DFT results

At the PBEsol+DMFT level, TiAuAl (space group I4mm) shows a computed bandgap of 0.00 eV. According to HSEsol, SiGe3 (space group R-3m) has a V/N of 21.7 Å³ per atom. According to r2SCAN, GaAlB2N4 (space group Amm2) (biaxial ε∥ = +1.6%, (001) plane) (remark: without LO-TO splitting) has an ω_max(Γ) of 931 cm⁻¹. According to PBEsol, CdPbTeO6 (space group P312) (on the lattice of CdSnTeO6) (remark: without LO-TO splitting) has an ω_max(Γ) of 668 cm⁻¹. At the AM05 level, MgCd3Te4 (space group I-42m) shows a computed lowest direct band-gap energy E_dir of 1.080 eV. At the LDA level, Al5As3Se3 (space group Pmm2) shows a formation energy of -0.62 eV/atom. At the AFQMC level, antiperovskite Mg3NAs shows a cohesive energy (E_coh) of 3.400 eV/atom. At the BLYP level, Ir2MgAl (space group P4/mmm) shows a formation energy of -0.83 eV/atom. According to HSE06, BaTiTa2O8 (space group C2/m) (keeping the BaTiV2O8 lattice) has a computed bandgap of 4.68 eV. At the optB88-vdW level, BaSrH3I (space group C2/m) (remark: doubtful: it includes the strain energy of another functional's geometry) shows a formation energy of -1.07 eV/atom. According to r2SCAN, SrIn4Bi2 (space group C2/m) (keeping the BaIn4Bi2 lattice) has a lowest optical phonon frequency at Γ (imaginary shown as negative) of 22.09 cm⁻¹. At the r2SCAN level, Ca6Ni3PdRh2 (space group Immm) shows a ρ of 5.071 g/cm^3, a nearest-neighbor distance averaged over all atoms of 2.928 Å, an average distance from Pd to its 8 nearest neighbors of 2.979 Å and an average distance from Rh to its 8 nearest neighbors of 2.945 Å. At the AM05 level, Rh4Bi4SeS3 (space group R3) (remark: doubtful: it includes the strain energy of another functional's geometry) shows a mixing energy relative to RhBiSe and RhBiS in the P213 structure of 6.890 meV/atom. According to LDA, BaYAgS3 (space group Cmcm) has a transverse wave speed cT in a polycrystalline solid of 2.534 km s⁻¹ and an elastic-constant Debye temperature TD of 296.7 K. According to PBEsol, Y3Pt2CuAl3 (space group P-62m) has a computed bandgap of 0.00 eV. At the r2SCAN+D3(BJ) level, Na2RuO2Cl4 (space group I4/mmm) (remark: doubtful) shows a hole effective mass (harmonic mean over directions) of 2.197 m_0. According to PBEsol, Sc4AuCu3 (space group P4/mmm) has a bulk modulus B of 103 GPa. At the vdW-DF-cx level, ZrNi6Al (space group P4/mmm) shows a DOS near EF (about ±0.2 eV) of 0.749 states/eV per atom. At the AM05 level, Sn3Si4C3 (space group R3m) (+3% biaxial strain in the (0001) plane, other dimensions held) (remark: doubtful) shows a DOS near EF (about ±0.2 eV) of 0.142 states/eV per atom. According to r2SCAN, YCuSe2 (space group C2/m) has a computed bandgap of 1.42 eV. At the HSE06+BSE level, SrAcGaO4 (space group I4mm) shows a refractive index n at 589 nm with electron-hole interaction of 2.153. According to MACE-MPA-0 (machine-learned potential), Cd4ZnSSe4 (space group R3m) has a V/N of 28.1 Å³ per atom. According to HSEsol, TaNbTiN3 (space group Amm2) (keeping the TaNbVN3 lattice) has a DOS near EF (about ±0.2 eV) of 0.351 states/eV per atom. At the SCAN level, C40 VSi2 (space group P6222) (+1% biaxial strain in the (11-20) plane) shows a DOS near EF (about ±0.2 eV) of 0.552 states/eV per atom, an energy difference ΔE with respect to the unstrained lattice of 4.147 meV/atom and an average in-plane normal stress (+ tensile, − compressive) of 4.813 GPa.